Computed values

Task: estimate the r2SCAN result for hexagonal Ga3VTi5 [P63/mcm].
Answer: plasma frequency 1.84 eV, rms Fermi velocity 1.82 ×10⁵ m/s, resistivity times mean free path 29.8 ×10⁻¹⁶ Ω m², lowest plasma frequency 1.19 eV, highest plasma frequency 2.70 eV and resistivity times mean free path along best axis 15.4 ×10⁻¹⁶ Ω m²

Task: estimate the r²SCAN+rVV10 result for monoclinic GaFrS2 [C2/c].
Answer: distance to the next valence band 0.07 eV